DFT results

According to PBEsol on rescaled r2SCAN geometries, a free-standing (100) nanofilm (thickness 2.2 nm) of TaN [Fm-3m, no. 225] (at 300 K, for charge transport in the [001] direction in a slab of 10 atomic planes) (remark: not checked against measurements) has a ballistic conductance per unit width of 27.2 G₀/nm, a Sharvin conductance per unit cross section GSh/A of 0.963 ×10¹⁵ S/m², a ballistic conductance per unit area normalised by its bulk value of 0.642 and a fraction of bulk conductivity at the same constant scattering time of 0.461.
At the RPBE on rescaled r2SCAN geometries level, a free-standing (11-20) nanofilm (thickness 0.21 nm) of Al3Ir [P6_3/mmc, no. 194] (conduction along [1-100] at 300 K, thickness of 1 atomic plane) (remark: not checked against measurements; partly reconstructed from the ideal cut) shows a ballistic conductance per unit width of 2.50 G₀/nm, a Sharvin conductance per unit cross section GSh/A of 0.898 ×10¹⁵ S/m², a ballistic conductance per unit area normalised by its bulk value of 3.52 and a fraction of bulk conductivity at the same constant scattering time of 2.96.